Computed values

With transition-state theory on optB88-vdW//r2SCAN+rVV10, we obtain for the reaction Ru(PhEt)(Et-chd) → Ru(PhEt)* + Et-chd (Ru(PhEt)(Et-chd) = (1-ethyl-1,4-cyclohexadiene)(ethylbenzene)ruthenium) at a full inhibitor layer of acetic acid (bound by AcOH + OH* → C2H3O2* + H2O; 3.4 per nm²), less one molecule per cell, on amorphous SiO2 surface bearing 4.1 OH groups per nm² (surface cell area 1.45 nm², p = 10 Pa) (remark: not checked against measurements; from a constrained structure, not a true saddle; one patch of a glass that a learned potential made; the constraint may raise the top; the slab has a lower form; the true top may be higher; with estimated vibrations) a log10 of the reaction probability per impingement at T = 250 °C of -19.5. Calculations on the reaction Si2H6* → 2 SiH3* on Sc/Si-terminated ScSi(010) (axes c < a < b) with rev-vdW-DF2 (remark: the barrier may be too low, as DFT didn't follow the whole path; an earlier saddle may be higher; the saddle is mainly another motion than the bond's breaking) yield a silicon–silicon distance in the transition structure (bond being broken) of 3.72 Å, an abs(ν_imag) at the TS, rigid slab of 34 cm^-1, a net charge on the adsorbate at the saddle point (Bader partitioning) of -1.42 e and a ZPE correction to the forward barrier of -0.05 eV. Calculations on cubic Laves phase LaIr2 (r2SCAN-optimized geometry) with HSE06 yield a ⟨v_F⟩ of 5.21 ×10⁵ m/s. With ωB97M-V//PBE0-D3(BJ), we obtain for the gas-phase reaction ZrCp2(OtBu)2 → ZrCp2(OH)(OtBu) + Me2C=CH2 (remark: not checked against measurements) a one-step enthalpic barrier at 298 K of 252.0 kJ/mol, a Gibbs free energy of activation at 298 K and 1 bar (one step) of 253 kJ/mol, a Gibbs free energy of activation at 500 K and 1 bar (one step) of 253 kJ/mol and a Gibbs free energy of activation at 700 K and 1 bar (one step) of 253 kJ/mol. Calculations on a C atom (in C10H24MoN3; bonded to 3 H and C; 2.3 Å above the adsorbate-free surface's top heavy atom; one of 3 alike) of the adsorbed product of the step O-H* + Mo(NtBu)2(NMe2)2 → O-Mo(NtBu)2(NMe2)* + HNMe2 on hydroxyl-covered monoclinic HfO2(-111) with OH densities of 2.3 nm⁻² (terminal) and 2.3 nm⁻² (bridging) (adsorbed at a surface density of 0.76 × 10¹⁴ per cm²) with r2SCAN ΔSCF on r2SCAN+rVV10 geometries (remark: not checked against measurements; the product may have lower forms) yield a core-level C 1s binding-energy shift (relative to C bonded to 3 H and C in gaseous Mo(NtBu)2(NMe2)2) of -0.45 eV, an initial-state part of the C 1s shift (relative to C bonded to 3 H and C in gaseous Mo(NtBu)2(NMe2)2) of 0.42 eV and a final-state (screening) part of the C 1s shift (relative to C bonded to 3 H and C in gaseous Mo(NtBu)2(NMe2)2) of -0.87 eV. Calculations on monoclinic (P21/c) Hf0.5Zr0.5O2 with Sr on 3.12% of the cation sites and compensating vacancies on 1.56% of the O sites (clamped to the polar phase's (001) plane at -1% biaxial strain, in its own lowest orientation, one quasi-random Zr16Hf15SrO63 cell) with r2SCAN (remark: not checked against measurements) yield a direction-averaged clamped-strain static permittivity of 18.5, a clamped out-of-plane static dielectric constant with the long axis normal to the film and the 2-fold axis in-plane of 15.9, a direction-averaged optical permittivity of 4.68, a lowest principal static dielectric constant at constant strain of 15.5, an ε_2^S (static, ε_1^S ≤ ε_2^S ≤ ε_3^S, principal values) of 19.9 and a largest principal static dielectric constant at fixed strain of 20.2. With PBEsol on r2SCAN+rVV10 geometries, we obtain for a short-circuited metal-ferroelectric-metal capacitor of P4mm BaTiO3(001) with SrO-terminated SrRuO3(001) as the metal (17 cation planes thick, ending in TiO2, cubic perovskite SrRuO3 strained to fit the film, abrupt single-domain model, with Hf in place of all the outermost cations at its top interface, polarized away from the top interface) (remark: not checked against measurements; a band edge may be pinned at the Fermi level) an out-of-plane electric field in the film (negative when opposite to the polarization) of -1.8 MV/cm. With HSE06 on r2SCAN+rVV10 geometries, we obtain for Zn and Zr co-doped wurtzite GaN (16.7% and 16.7% of cation sites, respectively) (unstressed, one Ga32Zn8Zr8N48 SQS, +P to −P along the lowest unconstrained path located, 48 f.u. switched) (remark: not checked against measurements) a polarisation switching barrier of 77.1 meV per formula unit. With r2SCAN, we obtain for an O atom (bonded to 3 Ga and 1 Zn; 3.00 Å from the defect) at an O vacancy holding two H (charge 0; as two H on metals; the missing O was bonded to 2 In and 1 Ga; nearest metals Ga at 1.9 Å, In at 2.0 Å, In at 2.5 Å, Zn at 3.1 Å and Ga at 3.4 Å) in InGaZnO4 quenched into the amorphous state at 3 K ps⁻¹ (remark: not checked against measurements; a learned potential made the glass; with the core hole its sign may differ) an O 1s binding energy shift without final-state effects, relative to the O average in the defect-free film of 0.55 eV and an initial-state ΔBE(O 1s) vs. the same atom without the defect of -0.01 eV. With rev-vdW-DF2, we obtain for the reaction Ti(C2H5)CpCl2* → Ti(C2H4)CpCl2* + H* on Al-terminated Al3Ti(110) (remark: this method missed its lab check; a bond is so stretched that an adsorbate may be little more than its pieces; the barrier may be too low, as DFT didn't follow the whole path; the barrier may be far too high, as the path may not begin at the reactant's lowest pose) a forward activation barrier from the adsorbed reactant of 0.88 eV. With harmonic transition-state theory on optB88-vdW//rev-vdW-DF2, we obtain for SiHCl3* → SiCl3* + H* on W(110) (remark: the same calculation in rev-vdW-DF2 missed its lab check on barriers; it probably has a faster way to split; the saddle is mainly another motion than the bond's breaking) a log10(k_f/s⁻¹) at 200 °C of 11.0, a log10(k_f/s⁻¹) at 300 °C of 11.2, a log10(k_f/s⁻¹) at 400 °C of 11.4, a lg(k_rev/s⁻¹) at 300 °C, site-normalised, unit coverages of -6.8 and a log10 of the reactive sticking probability at 300 °C of -0.4. Calculations on the reaction SiF3CH3* → CH3* + SiF3* on Si-terminated Mo3Si(110) with harmonic transition-state theory on RPBE//rev-vdW-DF2 (remark: DFT didn't follow the whole path) yield a lg(k_rev/s⁻¹) at 300 °C, site-normalised, unit coverages of -2.7 and a log10 of the reactive sticking probability at 300 °C of -19.0.